DFT results

Task: estimate the r2SCAN+rVV10 result for tetragonal P42/nmc HfO<sub>2</sub> co-doped with V on 3.12% of cation sites and N on 1.56% of anion sites (fully relaxed Hf<sub>31</sub>VO<sub>63</sub>N supercell, one special quasi-random structure) (remark: the tetragonal cell is distorted, and is tetragonal only on average).
Answer: mean Born dynamical charge of V 4.69 e, mean Born dynamical charge of Hf 5.25 e, mean Born dynamical charge of O -2.62 e and mean Born dynamical charge of N -2.56 e